| Formula | Symmetry | Case | Method | Calculated E_gap [eV] |
|---|---|---|---|---|
| NiTe | R3m, no. 160 | isolated sheet, thickness of 2 layers | LDA | 0.0 |
| NbO4V (001) surface | P2/c, no. 13 | t_film = 5.0 Å | HSE06 | 2.3 |
| Pt3Ru4 (110) surface | I4/mmm, no. 139 | t_film = 5.7 Å | HSE06 | 0.0 |
| CoFeMn2 (100) surface | I4/mmm, no. 139 | t_film = 5.2 Å | HSE06 | 0.0 |
| CF3Sc3 | R-3, no. 148 | isolated sheet, 1 ML | HSE06+D3(BJ) | 0.0 |
| BaBi2F12 | P-1, no. 2 | - | HISS | 5.8 |
| Sr2Sc2Ag2TeSe5 | Cm | - | r2SCANh | 1.8 |
| Ag2GeSiS4 | Pmn21 | - | HSE06 | 2.5 |
| MoSeTe | P63mc, no. 186 | - | HSE06 | 1.1 |
| In3Al2AsSb4 | C2 | (100) surface, 14.9 Å film | HSE06 | 1.2 |
| Pb3Cd2S5 | C2/m | - | LC-ωPBE | 5.9 |
| SrCaPd2O6 | Amm2 | - | LDA | 0.6 |
| LaScSe2 (11-20) surface | R-3m, no. 166 | t_film = 7.9 Å | HSE12s | 0.0 |
| PbSn2Te3 (010) surface | Immm, no. 71 | t_film = 6.3 Å | r2SCAN | 1.0 |
| As2TiZr (11-20) surface | P-3m1, no. 164 | t_film = 9.2 Å | HSE06 | 0.0 |
| Nb6Ta2Ti (001) surface | C2/m, no. 12 | t_film = 10.0 Å | PBEsol | 0.0 |